Li4ON2 (Imm2, orthorhombic) was studied in PBEsol, where its net moment equals 0.00 μB per atom.

Within Meep, on r²SCAN+rVV10 with the gap of HSE06, RuSiSe (P21/c) is found to have a wire grid's extinction ratio at 365 nm of 33.6 dB and a wire grid's transmittance at 365 nm of 60 %.

Cs3AlCH2Te2 (Pbca, orthorhombic) was studied in HSE06, where its theoretical least direct gap equals 3.06 eV.

BaGa2Al2Se7 (Pmn21, orthorhombic) was studied in HSE06, where its theoretical least direct gap equals 2.93 eV.

Within HSE06, InTaO2F2 (P4/mmm, tetragonal) is found to have a theoretical band gap of 3.11 eV.

Within strained cells' stresses (r²SCAN+rVV10), Ba2ThTe4 (Pbam) (temperature: 900, bands: hse06, carriers: electrons, doping: 19) is found to have a longitudinal modulus, as AMSET was given it of 55 GPa.

Hf3Co3SnSb2 (Imm2, orthorhombic) was studied in r2SCAN (remark: the magnetic order is undecided), where its net moment equals 0.00 μB per atom.

Zn2NiO4 (Imma) was studied in r²SCAN+U, where its volume equals 10.1 Å³ per atom.

BaPdS2 (Cmcm, orthorhombic) was studied in r²SCAN+rVV10, where its shear modulus equals 22 GPa and its Young's modulus equals 58 GPa.

Tl2PbIn2S5 (Cm, monoclinic) was studied in r2SCAN, where its theoretical band gap equals 1.23 eV.

Within r2SCAN, the (103) HgGa2SiP4 surface (I-42m, tetragonal) is found to have a surface energy of 0.87 J/m².

CaMnAlF7 (P2/m, monoclinic) was studied in r²SCAN+U, where its volume equals 14.5 Å³ per atom.

Within HSE06, NaCa2SbO (P4/mmm) is found to have a complexity factor of the holes in HSE06 of 1.5, a hole mass in HSE06, in the lightest direction of 0.13 mₑ, a hole mass in HSE06, in the heaviest direction of 0.52 mₑ, a least vertical distance from the holes' band to the next, near its edge, in HSE06 of 0.02 eV, an assured complexity factor of the holes in HSE06 of 1.5 and an assured density-of-states mass of the holes in HSE06 of 0.34 mₑ.

Within r2SCAN, NiBe3 (Pmma, orthorhombic) is found to have a theoretical band gap of 0.00 eV.

Within r2SCAN, Ca3Sc4O8 (Cmcm, orthorhombic) is found to have a shear modulus of 88 GPa and a Young's modulus of 220 GPa.

Within r²SCAN+rVV10, a (10-13) slab of bismuth(III) sulfide (Bi2S3) (P63mc, hexagonal) is found to have a surface energy of 0.55 J/m².